Calculated properties

According to r2SCAN, ordered W0.75Mo0.25 (#225) has a density of 16.99 g/cm³, an energy above competing phases of 2 meV/atom, a cohesive energy of 7.39 eV/atom and a states at Fermi level of 0.45 per eV per atom. According to r2SCAN+rVV10, As1 Ca1 Ge1 (#63) has a density of 4.15 g/cm³, an energy above competing phases of 175 meV/atom, a cohesive energy of 3.80 eV/atom and a states at Fermi level of 0.23 per eV per atom.